DFT results

When a Ga atom (bonded to 4 O; 3.95 Å from the defect) at an O vacancy (charge 0; the missing O was bonded to 1 In and 3 Zn; nearest metals In at 1.4 Å, Zn at 1.9 Å, Zn at 2.0 Å, Zn at 2.2 Å and Zn at 3.2 Å) in a-InGaZnO (In:Ga:Zn = 2:1:3) is calculated with LAK on r²SCAN geometries (remark: such values missed their lab check; a learned potential made the glass), the ⁷¹Ga quadrupolar coupling constant C_Q is 13.2 MHz.

When the etch step (*O)3SiCl + HCl(g) + H2O(g) → (*O)2SiCl2 + *OH + H2O(g) (HCl breaking the Si-O back bond, with H2O as the proton's relay) on (101)-oriented α-cristobalite SiO2 with 4.9 single surface silanol groups per square nanometer (1.63 nm² cell) is calculated with RPBE//r²SCAN+rVV10 (remark: r2SCAN+rVV10 missed its lab check on barriers; a higher saddle may lie on the way; a lower path may exist; a proton is already shared or passed in the adsorbed state), the activation energy from the adsorbed state is 2.40 eV.

When the reaction RhCl(CO)2* + Si* → Rh(CO)2* + SiCl* on Rh(111) is calculated with harmonic transition-state theory on r²SCAN+rVV10//rev-vdW-DF2 (remark: the same calculation in rev-vdW-DF2 missed its lab check on barriers; a ligand is bound by another atom than usual; the slab's lower magnetic state isn't used), the log10 of the site-normalized backward rate constant in s⁻¹ at unit coverages, 300 °C is 5.1.

We ran DFT-HSE06 on a Sn–N defect pair (Sn_Hf–N_O) in baddeleyite-type hafnium dioxide (charge +2, spin 1/2, on the O site with 3 Hf at a mean 2.08 Å, about C1 symmetry, nucleus: Sn with 6 O at 2.01 to 2.21 Å, part of the defect, 3.15 Å from the atom with the most spin) (remark: the isotropic part lacks core polarization) and found that its isotropic component of the tin-119 hyperfine tensor is -0.86 MHz and its axial component b of the tin-119 hyperfine tensor (A∥ = A_iso + 2b) is -0.86 MHz.